DFT results

* amorphous HfO2 with 6.7 OH per nm², MoCl5 adsorbed on a full inhibitor layer of bis(dimethylamino)dimethylsilane (bound by SiMe2(NMe2)2 + H* → SiC4H12N* + C2H7N; 1.7 per nm²), 1.19 nm² cell, gas at 10 Pa: transition-state theory on r2SCAN+rVV10 (remark: not checked against measurements; one patch of a glass that a learned potential made; with estimated vibrations) log10(equilibrium coverage) of the molecularly adsorbed species at 400 °C, as a fraction of sites and with reactions neglected -7.6
* first intermediate (IM1) of the aqueous Ga(OH)$_{2}$(H$_{2}$O)-PH$_{2}$ + HF reaction (Ga–P cleavage, GaP cluster model), 6 further explicit waters, etchant at 1 mol/L, a path on which the metal first binds the new group; at this point: with the bond whole and a new group other than water on the metal: B3LYP-D4/C-PCM Ga–P(leaving group) distance 2.328 Å, d(Ga–F) of the new bond 1.860 Å, bond angle between the newly attached and departing groups 114 degrees